Compound; Space group; System; Theory; Remark; Result
SiC; F-43m; Cu_Si at the Si core of the 90° Shockley partial dislocation, Burgers vector 1/6⟨112⟩, line along ⟨110⟩, glide plane (111), core structure: glide set, with the double-period reconstruction, one defect per 12.3 Å of line; r²SCAN; this method missed its lab check in Si; "binding energy to the dislocation (positive = attractive) at a Fermi level 0.52 eV above the VBM 2.88 eV; binding energy to the dislocation (positive = attractive) at a Fermi level 1.72 eV above the VBM 2.42 eV"
Si; Fd-3m; Pb on Si's site at the 90° Shockley partial, Burgers vector 1/6⟨112⟩, line along ⟨110⟩, glide plane (111), core structure: glide set, with the single-period reconstruction, one defect per 15.4 Å of line; dielectric-dependent r2SCAN hybrid on r2SCAN geometries; the same calculation in r2SCAN missed its lab check; binding energy to the dislocation in charge state 0 (positive = attractive) 0.61 eV
BAs; F-43m; P on B's site at the As core of the 30° Shockley partial, Burgers vector 1/6⟨112⟩, line along ⟨110⟩, glide plane (111), core structure: glide set, with its core atoms paired along the line, one defect per 13.5 Å of line; r²SCAN; "this method missed its lab check in Si; the clean dislocation would itself be charged"; defect–dislocation binding energy at midgap E_F, q = 0 at the core and q = +2 in the bulk, positive for attraction 1.54 eV
C; Fd-3m; interstitial oxygen atom at a 90° Shockley partial dislocation, Burgers vector 1/6⟨112⟩, line along ⟨110⟩, glide plane (111), core structure: glide set, with the double-period reconstruction, one defect per 10.1 Å of line; dielectric-dependent r2SCAN hybrid on r2SCAN geometries; the same calculation in r2SCAN missed its lab check in Si; binding energy to the dislocation in charge state 0 (positive = attractive) 5.96 eV
GaAs; F-43m; V_As at the As core of the Lomer edge dislocation, Burgers vector 1/2⟨110⟩, line along ⟨110⟩, glide plane (001), core structure: 5/7 ring, one defect per 16.0 Å of line; r²SCAN; "this method missed its lab check in Si; includes the potential of a charged line, which depends on the cell; the crystal between the cell's cores is strongly sheared"; "binding energy to the dislocation in charge state +1 (positive = attractive) 1.35 eV; binding energy to the dislocation in charge state -1 (positive = attractive) 1.92 eV"
InP; F-43m; Mn on In's site at the P core of the Lomer edge dislocation, Burgers vector 1/2⟨110⟩, line along ⟨110⟩, glide plane (001), core structure: 5/7 ring, one defect per 16.7 Å of line; r²SCAN; "this method missed its lab check in Si; includes the potential of a charged line, which depends on the cell; the crystal between the cell's cores is strongly sheared"; binding energy to the dislocation in charge state -1 (positive = attractive) 0.44 eV
GaN; P63mc; Li on Ga's site at the perfect basal screw dislocation, Burgers vector 1/3⟨11-20⟩, line along ⟨11-20⟩, core structure: shuffle set, in the middle of a six-membered ring, one defect per 12.7 Å of line; r²SCAN; this method missed its lab check in Si; "binding energy to the dislocation (positive = attractive) at a Fermi level 0.16 eV above the VBM 1.62 eV; binding energy to the dislocation (positive = attractive) at a Fermi level 2.15 eV above the VBM 0.98 eV"
Ta; Im-3m; substitutional Ag on the Ta site at the 1/2⟨111⟩ screw dislocation, b = 1/2⟨111⟩, line direction ⟨111⟩, defect spacing of 8.5 Å along the line; RPBE on PBEsol geometries; "the same calculation in r2SCAN missed its lab check; only the best place tried, as it's hardly bound or is repelled"; E_b to the dislocation, positive if attractive 0.02 eV
Pt; Fm-3m; Hf on Pt's site at the 1/2⟨110⟩ 60° dislocation, Burgers vector 1/2⟨110⟩, line along ⟨110⟩, glide plane (111), one defect per 8.3 Å of line; RPBE on PBEsol geometries; the same calculation in r2SCAN missed its lab check in other metals; E_b to the dislocation, positive if attractive 0.20 eV
Nb; Im-3m; iridium replacing niobium at the pure edge (1/2)⟨111⟩ dislocation, b = 1/2⟨111⟩, ξ ∥ ⟨112⟩, (110) glide plane, defect repeated periodically every 8.0 Å along the line; r2SCAN on PBEsol geometries; this method missed its lab check in other metals; E_b to the dislocation, positive if attractive 0.04 eV
AlAs; F-43m; Si_As at the As core of the 30° Shockley partial dislocation, Burgers vector 1/6⟨112⟩, line along ⟨110⟩, glide plane (111), core structure: glide set, with its core atoms paired along the line, one defect per 16.1 Å of line; dielectric-dependent r2SCAN hybrid on r2SCAN geometries; "the same calculation in r2SCAN missed its lab check in Si; includes the potential of a charged line, which depends on the cell"; binding energy to the dislocation in charge state -1 (positive = attractive) 0.94 eV
AlSb; F-43m; Al-site Zn at the 30° Sb-core Shockley partial, Burgers vector 1/6⟨112⟩, line along ⟨110⟩, glide plane (111), core structure: glide set, with its core atoms paired along the line, one defect per 17.5 Å of line; r²SCAN; "this method missed its lab check in Si; includes the potential of a charged line, which depends on the cell"; binding energy to the dislocation in charge state -1 (positive = attractive) 0.30 eV
Au; Fm-3m; He interstitial at the (1/2)⟨110⟩ dislocation of 60° character, b = 1/2⟨110⟩, ξ ∥ ⟨110⟩, (111) glide plane, defect repeated periodically every 8.7 Å along the line; GGA-PBEsol; the same calculation in r2SCAN missed its lab check in other metals; E_b to the dislocation, positive if attractive 1.11 eV
Ge; Fd-3m; F on an interstitial site at the 90° Lomer dislocation, Burgers vector 1/2⟨110⟩, line along ⟨110⟩, glide plane (001), core structure: 5/7 ring, one defect per 16.1 Å of line; r²SCAN; "this method missed its lab check in Si; the clean dislocation would itself be charged; the crystal between the cell's cores is strongly sheared"; binding energy to the dislocation in charge state +1 (positive = attractive) 1.11 eV
ZnSe; F-43m; Cu_Zn at the Zn core of the 30° Shockley partial dislocation, Burgers vector 1/6⟨112⟩, line along ⟨110⟩, glide plane (111), core structure: glide set, unreconstructed, one defect per 16.0 Å of line; r²SCAN; "this method missed its lab check in Si; includes the potential of a charged line, which depends on the cell"; binding energy to the dislocation in charge state -1 (positive = attractive) 0.85 eV
CdTe; F-43m; Al on Cd's site at the Cd core of the Frank partial of interstitial type, 1/3⟨111⟩ partial dislocation, line along ⟨110⟩, fault in the (111) plane, core configuration of lowest energy found, periodic images of the defect 18.5 Å apart along the line; HSE06 on r2SCAN geometries; "the same calculation in r2SCAN missed its lab check in Si; includes the potential of a charged line, which depends on the cell"; "binding energy to the dislocation (positive = attractive) at a Fermi level 0.93 eV above the VBM 0.56 eV; binding energy to the dislocation (positive = attractive) at a Fermi level 1.49 eV above the VBM 0.56 eV"